When Pd5Au2Cu [No. 139] is calculated with GGA-PBEsol, the density of states within about 0.4 eV of the Fermi level is 1.100 states/eV per atom.
When a Zn substitutional on Ni in Sc3Ru2Ni [No. 123] (1-in-4 replacement) is calculated with LDA, the density of states within about 0.4 eV of the Fermi level is 0.522 states/eV per atom.